{"compound": "hexagonal Mn2PCl", "space_group": "No. 187", "method": "r2SCAN+rVV10", "volume [Å³/atom]": 18}